Calculated properties

r2SCAN meta-GGA run on SrCd2Ge2 (space group I4/mmm) finished: shear modulus = 16 GPa, Young modulus = 43 GPa
r2SCAN meta-GGA run on B2O5SrZn (space group C2) finished: shear modulus = 31 GPa, Young modulus = 81 GPa
r2SCAN meta-GGA run on Fe7Ni5 (space group Cmmm) finished: shear modulus = 64 GPa, Young modulus = 171 GPa
r2SCAN meta-GGA run on BiLa3O6 (space group I213) finished: shear modulus = 37 GPa, Young modulus = 99 GPa